DFT results

Within r2SCAN, Ba3In2Sn2 (C2/m, no. 12) is found to have a field gradient Vzz (In) of -2.90 ×10²¹ V/m², a field gradient's asymmetry (In) of 0.15, a quadrupole coupling size (In) of 54.1 MHz, a highest NQR line (In) of 9.00 MHz, a field gradient Vzz (Sn) of 16.5 ×10²¹ V/m² and a field gradient's asymmetry (Sn) of 0.90.